spinel ZnIn2O4 (Fd-3m), neutral In vacancy, 28-atom cell, from the pure elements
functional: PBEsol
E_f: 8.1 eV

ZrMoSe2Te2 (Pm), neutral V_{Mo} defect, 24-atom cell, from the pure elements
functional: PET-MAD-S 1.6 (machine-learned potential)
remark: doubtful: it includes the strain energy of another functional's geometry
E_f: 3.7 eV

Fe2Co3Cu3 (P4mm), neutral V_{Co} defect (next to 4 Co, 4 Cu and 4 Fe), 32-atom cell, from the pure elements
functional: PET-OMat-S (machine-learned potential)
E_f: 1.5 eV

CuAu-type NaBi, neutral Bi_{i} defect, 32-atom cell, Bi-rich
functional: r2SCAN+D3(BJ)
remark: doubtful: it includes the strain energy of another functional's geometry
E_f: 2.0 eV

ZrSn3S8 (C2/m), neutral H_{i} defect, 24-atom cell, from the pure elements
functional: MACE-MPA-0 (machine-learned potential)
remark: doubtful: it includes the strain energy of another functional's geometry
E_f: 0.1 eV

Zr4Al3 (Cmmm), neutral Al-on-Zr antisite (8-fold site), 28-atom cell, Al-rich
functional: LDA
remark: doubtful: it includes the strain energy of another functional's geometry
E_f: 0.2 eV

rutile SnO2 (P42/mnm), neutral H interstitial, 24-atom cell, Sn-rich
functional: PBE+D3
remark: doubtful: it includes the strain energy of another functional's geometry
E_f: 0.2 eV

LiAlSi (P4/nmm), neutral Li_{Si} defect, 24-atom cell, from the pure elements
functional: r2SCAN+D4
remark: doubtful: it includes the strain energy of another functional's geometry
E_f: 1.0 eV

Au2S3I (R-3m), neutral V_{I} defect, 24-atom cell, from the pure elements
functional: PBE
remark: doubtful: it includes the strain energy of another functional's geometry
E_f: 0.0 eV

BiSbSTe2 (R3m), neutral Sb_{S} defect, 35-atom cell, from the pure elements
functional: PET-MAD-S 1.6+D3(BJ) (machine-learned potential)
E_f: 1.5 eV

ordered Sn0.75Ge0.25O2 (Cmmm), neutral V_{O} defect (site 1 of 3), 48-atom cell, from the pure elements
functional: PBEsol
E_f: 4.0 eV

Ga2SeS (R3m), neutral S interstitial, 52-atom cell, from the pure elements
functional: PBE+D3(BJ)
E_f: 0.1 eV

BZO (I4/mcm), neutral V_{Zr} defect, 30-atom cell, from the pure elements
functional: PBE
E_f: 16.1 eV

niobium monophosphide (P-6m2), neutral Nb_{i} defect, 36-atom cell, P-rich
functional: PBEsol
E_f: 7.3 eV

NbW2MoS8 (P3m1), neutral Mo_{W} defect (site 1 of 2), 36-atom cell, from the pure elements
functional: PET-OMat-S (machine-learned potential)
remark: doubtful: it includes the strain energy of another functional's geometry
E_f: -0.2 eV

WMoSi4 (Cmmm), neutral Mo vacancy, 36-atom cell, from the pure elements
functional: r2SCAN
E_f: 3.9 eV

cubic aluminium nitride (F-43m), neutral V_{N} defect, 32-atom cell, N-rich
functional: PBEsol
E_f: 5.9 eV

WMoTe4 (P-6m2), neutral Te interstitial, 24-atom cell, from the pure elements
functional: LDA
remark: doubtful: it includes the strain energy of another functional's geometry
E_f: 3.5 eV

Mg2Cu3Zn (R-3m), neutral V_{Zn} defect, 24-atom cell, from the pure elements
functional: PBE+D3(BJ)
remark: doubtful: it includes the strain energy of another functional's geometry
E_f: 1.6 eV

TiTaNbC3 (I4mm), neutral V_{Ti} defect, 30-atom cell, from the pure elements
functional: revTPSS
remark: doubtful: it includes the strain energy of another functional's geometry
E_f: 6.3 eV

Hf3SSe5 (P3m1), neutral Se_{S} defect, 36-atom cell, from the pure elements
functional: PBE
remark: doubtful: it includes the strain energy of another functional's geometry
E_f: 0.4 eV

NiCuAl (P3m1), neutral V_{Cu} defect, 27-atom cell, from the pure elements
functional: PBE
E_f: 1.2 eV

ordered W0.75Mo0.25O3 (P4mm), neutral Mo_{W} defect (site 1 of 3), 32-atom cell, from the pure elements
functional: PBEsol
remark: doubtful
E_f: 0.8 eV

Mo4SSeTe6, neutral Te_{Mo} defect (next to 2 Mo, 1 Se and 5 Te) in a sheet, 24-atom cell, from the pure elements
functional: r2SCAN
remark: doubtful: it includes the strain energy of another functional's geometry
E_f: 3.2 eV